r²SCAN-D4/SMD//B3LYP-D4 predicts that silicon–hydrogen bond scission in Si(OH)F₂-H on reaction with OH⁻ under aqueous conditions (extra explicit waters: 3, etchant: 1 M, mechanism: associative, path: alternative to the lowest found) (remark: this method missed its lab check) has a Gibbs energy barrier at 25 °C (largest rise from the reactants or any minimum reached first) of 65.3 kJ/mol.